First-principles data

r2SCAN+SOC predicts that a neutral Ge monovacancy in Ba<sub>2</sub>CuGeSi<sub>2</sub> in Fmmm (24-atom cell) has a N(E) within ~0.4 eV of E<sub>F</sub> of 0.382 states/eV per atom.
optB88-vdW predicts that Ta on the Ir site in D019 WIr<sub>3</sub> in P6<sub>3</sub>/mmc (1 in 18) has a N(E) within ~0.4 eV of E<sub>F</sub> of 0.605 states/eV per atom.